Formula  Space group  Functional  net magnetic moment μ [μB/atom]
monoclinic Cs2CrH4F10  P21/c  r2SCAN+U  0.12
tetragonal Y2TaMnSi2  P-4m2  DFT-r2SCAN  0.55